We ran HSE06 on electron carriers in Dion–Jacobson Ta2NdRbO7 [P4/mmm] and found that its Seebeck coefficient (1e+18 cm⁻³ doping, 300 K) is -468 uV/K, its Seebeck coefficient (1e+19 cm⁻³ doping, 300 K) is -270 uV/K, its Seebeck coefficient (1e+20 cm⁻³ doping, 300 K) is -83 uV/K and its Seebeck coefficient (1e+21 cm⁻³ doping, 300 K) is -19 uV/K. We ran r²SCAN on GeO2 (germanium dioxide) [Pna21] and found that its elastic modulus c44 is 39.8 GPa, its elastic modulus c55 is 13.2 GPa and its elastic modulus c66 is 25.6 GPa. We ran r²SCAN on AlScSr2O5 [Ima2] (evaluated at temperature T = 300 K) and found that its median MFP of heat-carrying phonons is 8.5 nm, its median vg of heat-carrying phonons is 3.1 km/s and its median lifetime of heat-carrying phonons is 3.1 ps. When VSrSeO6 [P-31c] is calculated with r²SCAN, the F_vib(50 K) is 71 meV/atom, the F_vib(100 K) is 70 meV/atom, the F_vib(200 K) is 61 meV/atom, the F_vib(298 K) is 46 meV/atom, the F_vib(600 K) is -37 meV/atom and the F_vib(1000 K) is -201 meV/atom. We ran HSE06+SOC on electron carriers in CsBrO3 (cesium bromate) [R3m] and found that its max. power factor/τ (Seebeck magnitude ≥ 100 μV/K, T = 300 K) is 4.3 ×10¹⁰ W/(m K² s) and its max. power factor/τ (Seebeck magnitude ≥ 100 μV/K, T = 600 K) is 22 ×10¹⁰ W/(m K² s). We ran r²SCAN on CaGeSeO6 [P312] and found that its Fröhlich α (electrons) is 2.10, its electron polaron binding energy is 154 meV, its polaron mass for electrons is 0.90 m0 and its mean LO phonon frequency ωLO is 71 meV. We ran HSE06+SOC on NiPt2Ge [Fmmm] and found that its undoped conductivity σ along lattice vector a divided by scattering time τ at room temperature is 44 ×10¹⁸ per Ω m s, its undoped conductivity σ along lattice vector a divided by scattering time τ at 600 K is 57 ×10¹⁸ per Ω m s, its undoped conductivity σ along lattice vector a divided by scattering time τ at 900 K is 71 ×10¹⁸ per Ω m s, its ratio of b-axis electrical conductivity to relaxation time at room temperature without doping is 56 ×10¹⁸ per Ω m s, its ratio of b-axis electrical conductivity to relaxation time at 600 K without doping is 68 ×10¹⁸ per Ω m s and its ratio of b-axis electrical conductivity to relaxation time at 900 K without doping is 81 ×10¹⁸ per Ω m s. When CdSnSb2 [I-42d] (at 600 K) is calculated with r²SCAN+rVV10, the phonon thermal conductivity (κph) is 2.2 W m-1 K-1, the lattice contribution to thermal conductivity in the isotopically pure limit is 2.2 W m-1 K-1, the κ_lat (grain size 100 nm) is 1.3 W m-1 K-1, the phonon thermal diffusivity is 1.9 mm²/s, the CV per unit volume is 1.19 MJ/(m³ K) and the heat-capacity-weighted phonon–phonon linewidth in per cent of frequency is 4.0.